When Cu₂ZnSnS₂Se₂ (space group C2, no. 5) is calculated with r²SCAN, the lowest optical phonon at the zone centre (negative if imaginary) is 64.44 cm⁻¹.